- antifluorite Li$_{2}$S [Fm$\bar{3}$m], neutral $\mathrm{V_{Li}}$ center, supercell of 48 atoms, under sulfur-rich conditions: PET-OMat-S (machine-learned potential) formation energy 0.51 eV
- potassium palladium telluride K$_{2}$PdTe$_{2}$ [Immm]: PET-OMat-S (machine-learned potential) volume 33.5 Å³ per atom